Simulation summary

HSE12s+SOC predicts that W2Ag2CuAl3 (P4mm, no. 99) has a theoretical band gap of 0.00 eV.
PET-OMAD-S (machine-learned potential) gives Cs4TlI4Cl (I4) a volume per atom of 50.4 A^3/atom.
r2SCAN+D3(BJ)-ATM predicts that YAgSSe (Cmm2, no. 35) (+2.25% uniaxial strain along [010], other dimensions held) (remark: doubtful) has a mean clamped-ion dielectric constant of 7.457 and a mean long-wavelength refractive index of 2.731.
Hartree-Fock gives SnTaNbO6 (Cm, no. 8) (remark: doubtful: it relaxed to a cell whose proportions differ from the given one's by over 8%; without LO-TO splitting) a maximum zone-center phonon frequency (no LO-TO splitting) of 1055 cm^-1.